Calculated properties

r2SCAN-D4//ωB97X-D3(BJ) predicts that gas-phase GeH₂F fragmenting into GeHF and atomic hydrogen (remark: not checked against measurements) has a bond dissociation energy at 0 K of 1.99 eV. B2GP-PLYP-D3(BJ)//ωB97X-D3(BJ) predicts that the loss of CO from Ru(CO)(PH₃) to give Ru(PH₃) in the gas phase (remark: not checked against measurements; a ground state's spin is unsure; a species has a lower, rearranged form) has a bond dissociation energy at 0 K of 2.30 eV. CCSD(T)//ωB97X-D3(BJ) predicts that the gas-phase dissociation AsEt2 → AsEt + C2H5 (remark: not checked against measurements) has a bond dissociation energy at 0 K of 2.40 eV. B2GP-PLYP-D3(BJ)//ωB97X-D3(BJ) predicts that the gas-phase dissociation Ta(NEt2)2 → Ta(NEt2) + NEt2 (remark: not checked against measurements; spin-contaminated) has a bond dissociation energy at 0 K of 4.15 eV.